Calculated properties

We ran DFT (PBEsol) on substitutional antimony on the phosphorus site (SbP) in hexagonal Ga$_2$AlN$_2$P (space group P6$_3$mc) (1/6 substitution) and found that its density of states within about 0.4 eV of the Fermi level is 0.102 states/eV per atom.